Simulation summary

MACE-MPA-0 (machine-learned potential) predicts that monoclinic ordered TiGe₀.₅Si₁.₅ (No. 5) has an energy of formation of -0.50 eV/atom.

DFT-LDA gives trigonal YSc₅N₆ (No. 164) (remark: doubtful: it includes the strain energy of another functional's geometry) an energy of formation of -2.31 eV/atom.

DFT (PBEsol) predicts that ZrSiTe (P4/nmm) has an energy of formation of -0.88 eV/atom.

SevenNet-l3i5 (machine-learned potential) gives InGaSb2 (P3m1) an energy of formation of -0.11 eV/atom.

DFT (PBE) predicts that hexagonal LaPt₅ (No. 191) has an energy of formation of -0.74 eV/atom.

vdW-DF-C09 gives tetragonal Lu₂VAsS₈ (No. 119) an energy of formation of -1.13 eV/atom.

DFT (r2SCAN) predicts that rhombohedral ordered Mg₀.₅Zn₀.₅Se (No. 166) has an energy of formation of -0.98 eV/atom.

PBE+D3 gives tetragonal CsO₂ an energy of formation of -0.87 eV/atom. Experiment gives it a formation enthalpy of -286.2 kJ/mol, or -0.9888 eV/atom (single crystal, 298 K).

PET-OMAD-S (machine-learned potential) predicts that Mo3TlTe3 (P63/m) has an energy of formation of -0.25 eV/atom.

MACE-MPA-0 (machine-learned potential) predicts that monoclinic LuSc₅Ta₂O₁₄ (No. 5) has an energy of formation of -3.47 eV/atom.

MACE-MPA-0+D3(BJ) (machine-learned potential) gives rhombohedral YScAl₂O₆ (No. 146) an energy of formation of -3.40 eV/atom.

DFT (PBEsol) gives Na3Ba2SrP3 (Amm2) an energy of formation of -0.81 eV/atom.

DFT (r2SCAN) gives ZrSnSe4 (P2/m) (remark: doubtful: it includes the strain energy of another functional's geometry) an energy of formation of -0.93 eV/atom.

PW91 gives CdHgSTe (P3m1) (remark: doubtful: it includes the strain energy of another functional's geometry) an energy of formation of -0.30 eV/atom.

DFT (PBE) predicts that HfWC (P3m1) has an energy of formation of -0.45 eV/atom.

DFT-LDA predicts that rhombohedral MnBi₂S₄ (No. 166) (remark: doubtful: it includes the strain energy of another functional's geometry) has an energy of formation of -0.41 eV/atom.

r2SCAN+rVV10 gives monoclinic Ga₃Al₂InSb₆ (No. 8) (remark: doubtful: it includes the strain energy of another functional's geometry) an energy of formation of 0.05 eV/atom.

PET-OMat-S (machine-learned potential) gives cubic ordered Mg₀.₂₅Zn₀.₇₅S (No. 215) an energy of formation of -0.96 eV/atom.

DFT (PBEsol) predicts that monoclinic In₄GaAlAs₂P₄ (No. 8) (remark: doubtful: it includes the strain energy of another functional's geometry) has an energy of formation of -0.26 eV/atom.

SevenNet-l3i5 (machine-learned potential) predicts that monoclinic MgZn₂O₃ (No. 8) has an energy of formation of -1.84 eV/atom.

PBE+D3(BJ) gives rhombohedral ZrSSe (No. 160) an energy of formation of -1.34 eV/atom.

SevenNet-0 (machine-learned potential) gives tetragonal NaS₂ (No. 122) an energy of formation of -0.57 eV/atom. Experiment gives it a formation enthalpy of -49.2 kcal/mol (298 K).

DFT-LDA gives α-quartz SiO2 (P3221) (remark: doubtful: it includes the strain energy of another functional's geometry) an energy of formation of -3.04 eV/atom. When SiO2 (P3221) is measured, the formation enthalpy is -910.7 kJ/mol (c II, 298.15 K, crystalline form stable below 848 K).

DFT (PBEsol) predicts that trigonal CdAs₂O₆ (No. 162) has an energy of formation of -1.36 eV/atom.

vdW-DF-C09 predicts that a sheet of monoclinic Hf₂ZrS₆ (No. 12) (layer count 1) has an energy of formation of -1.74 eV/atom.

DFT (PBE) predicts that HfO2 (Pca21) (remark: doubtful: it includes the strain energy of another functional's geometry) has an energy of formation of -3.42 eV/atom. In experiments on HfO2 (monoclinic, P21/c), the formation enthalpy is -1144.7 kJ/mol (298 K).

PET-OMat-S (machine-learned potential) predicts that monoclinic In₂B₄N₃P₃ (No. 8) has an energy of formation of -0.07 eV/atom.

DFT (PBEsol) gives WC-type TaC (remark: doubtful: it includes the strain energy of another functional's geometry) an energy of formation of -0.24 eV/atom. Experiment gives TaC (phase not stated) a formation enthalpy of -144.1 kJ/mol (single crystal, 298.15 K, extrapolated to x = 1 from TaC_x data, oxygen bomb calorimetry).

SevenNet-0+D3(BJ) (machine-learned potential) predicts that TaAsO5 (Pnma) has an energy of formation of -2.05 eV/atom.

PET-MAD-S 1.6 (machine-learned potential) gives orthorhombic GaBAs₂ (No. 31) an energy of formation of -0.15 eV/atom.

DFT (PBEsol) gives orthorhombic Al₂B₄PN₅ (No. 21) an energy of formation of -0.79 eV/atom.

optB88-vdW predicts that triclinic ordered Cd₀.₁Hg₀.₇Zn₀.₂Te (No. 1) (remark: doubtful: it includes the strain energy of another functional's geometry) has an energy of formation of -0.14 eV/atom.